DFT results

Within r2SCAN meta-GGA, CoPd3Ni8 (C2/m) is found to have a mean distance from Co to its 12 nearest neighbours of 2.578 Å and a mean distance from Pd to its 12 nearest neighbours of 2.597 Å.
Within r2SCAN meta-GGA, W3Pt6Co2Cu (Cmmm) is found to have a mean distance from Co to its 12 nearest neighbours of 2.713 Å.
V2Ru2CoPt3 (Fmmm) was studied in r2SCAN meta-GGA, where its mean distance from Co to its 12 nearest neighbours equals 2.676 Å.